{"formula": "Pd3Bi2S2", "sg": "I213", "case": "neutral S-on-Pd antisite, 28-atom cell", "xc": "r²SCAN+SOC", "electronic density of states near the Fermi level (within about 0.4 eV) [states/eV per atom]": 0.333}
{"formula": "CV2", "sg": "P-3m1", "case": "Bi substituting for V, 16.7% Bi", "xc": "WC", "electronic density of states near the Fermi level (within about 0.4 eV) [states/eV per atom]": 0.605}
{"formula": "Mg13Ag2", "sg": "P-1, #2", "case": "lithium atom occupying a silver lattice site (LiAg), 1 in every 6 substituted", "xc": "DFT (PBEsol)", "remark": "doubtful", "electronic density of states near the Fermi level (within about 0.4 eV) [states/eV per atom]": 0.353}
{"formula": "IrPtSi", "sg": "F-43m, #216", "xc": "HSE06 hybrid DFT", "electronic density of states near the Fermi level (within about 0.4 eV) [states/eV per atom]": 0.257}
{"formula": "AlB2-type MgB2", "sg": "P6/mmm, #191", "case": "zirconium atom occupying a magnesium lattice site (ZrMg), Zr doping level: 6.25%", "xc": "HSE06 hybrid DFT", "electronic density of states near the Fermi level (within about 0.4 eV) [states/eV per atom]": 0.173}
{"formula": "V2MoCr", "sg": "P4/mmm, #123", "case": "neutral chromium vacancy (Vac_Cr), 32-atom simulation cell", "xc": "N12", "electronic density of states near the Fermi level (within about 0.4 eV) [states/eV per atom]": 1.017}
{"formula": "HfZrNb2N4", "sg": "P3m1, #156", "case": "neutral niobium antisite on the zirconium site (NbZr), 32-atom simulation cell", "xc": "r²SCAN+SOC", "electronic density of states near the Fermi level (within about 0.4 eV) [states/eV per atom]": 0.262}
{"formula": "ScZrRh2", "sg": "P4/mmm, #123", "case": "tungsten atom occupying a scandium lattice site (WSc), 1 in every 8 substituted", "xc": "DFT (PBEsol)", "electronic density of states near the Fermi level (within about 0.4 eV) [states/eV per atom]": 0.675}
{"formula": "YScAgCu", "sg": "P4mm, #99", "case": "neutral silver antisite on the yttrium site (AgY), 32-atom simulation cell", "xc": "HSE06 hybrid DFT", "electronic density of states near the Fermi level (within about 0.4 eV) [states/eV per atom]": 0.577}
{"formula": "TiRh4Zn2Ga", "sg": "P4/mmm, #123", "xc": "DFT (PBEsol)", "electronic density of states near the Fermi level (within about 0.4 eV) [states/eV per atom]": 0.248}
{"formula": "Zr3GaN", "sg": "Cmcm, #63", "case": "oxygen atom occupying a nitrogen lattice site (ON), 1 in every 6 substituted", "xc": "r2SCAN meta-GGA", "electronic density of states near the Fermi level (within about 0.4 eV) [states/eV per atom]": 0.535}
{"formula": "Cu11Al", "sg": "P-62m, #189", "case": "gold atom occupying a copper lattice site (AuCu) (site 4 of 4), 1 in every 33 substituted", "xc": "HISS", "remark": "doubtful", "electronic density of states near the Fermi level (within about 0.4 eV) [states/eV per atom]": 0.174}
{"formula": "tetragonal BaNi2P4", "xc": "OFR2", "remark": "doubtful", "electronic density of states near the Fermi level (within about 0.4 eV) [states/eV per atom]": 0.371}
{"formula": "La5As4Sb", "sg": "Immm", "case": "Ge substituting for As (site 1 of 2), 1 in 12", "xc": "BEEF-vdW", "electronic density of states near the Fermi level (within about 0.4 eV) [states/eV per atom]": 0.375}
{"formula": "Ba4FeBi3O12", "sg": "Im-3m", "xc": "optPBE-vdW", "remark": "doubtful", "electronic density of states near the Fermi level (within about 0.4 eV) [states/eV per atom]": 0.126, "spin polarization around the Fermi energy [%]": -16.29}
{"formula": "TaWS4", "sg": "R3m", "xc": "r²SCAN+SOC", "electronic density of states near the Fermi level (within about 0.4 eV) [states/eV per atom]": 0.320}
{"formula": "Te3As4", "sg": "C2/m, #12", "case": "neutral arsenic vacancy (VAs) (site 3 of 4), 42-atom simulation cell", "xc": "MS0", "electronic density of states near the Fermi level (within about 0.4 eV) [states/eV per atom]": 0.278}
{"formula": "CaCuSn", "sg": "Pnma, #62", "case": "indium atom occupying a tin lattice site (InSn), 1 in every 8 substituted", "xc": "r²SCAN+SOC", "electronic density of states near the Fermi level (within about 0.4 eV) [states/eV per atom]": 0.404}
{"formula": "Sc2AlSi2", "sg": "C2/m, #12", "case": "gallium atom occupying a silicon lattice site (GaSi), 1 in every 12 substituted", "xc": "HSE06 hybrid DFT", "electronic density of states near the Fermi level (within about 0.4 eV) [states/eV per atom]": 0.377}
{"formula": "Ti5Al2C3", "sg": "R-3m, #166", "xc": "DFT (PBEsol)", "electronic density of states near the Fermi level (within about 0.4 eV) [states/eV per atom]": 0.352}
{"formula": "Fe4Ir7Ni", "sg": "P-3m1, #164", "xc": "DFT (PBEsol)", "electronic density of states near the Fermi level (within about 0.4 eV) [states/eV per atom]": 1.157, "spin polarization around the Fermi energy [%]": 7.57, "polycrystalline shear modulus in the Voigt-Reuss-Hill approximation [GPa]": 174.0, "Hill Young's modulus E_H [GPa]": 433.3, "elastic constant C11 [GPa]": 565.4, "elastic constant C12 [GPa]": 168.3}
{"formula": "Ti2GaSi2", "sg": "C2/m, #12", "xc": "BEEF-vdW", "electronic density of states near the Fermi level (within about 0.4 eV) [states/eV per atom]": 0.554}
{"formula": "MoP2", "sg": "Cmc21, #36", "case": "nitrogen atom occupying a phosphorus lattice site (NP) (5-fold site), 1 in every 24 substituted", "xc": "r²SCAN+SOC", "electronic density of states near the Fermi level (within about 0.4 eV) [states/eV per atom]": 0.180}
{"formula": "Ti2Mo2S7Te", "sg": "P3m1", "case": "Bi substituting for Ti (3-fold site), 1 in 8", "xc": "rVV10", "electronic density of states near the Fermi level (within about 0.4 eV) [states/eV per atom]": 0.373, "spin polarization around the Fermi energy [%]": 6.05, "largest on-site spin moment [μ_B]": 0.278}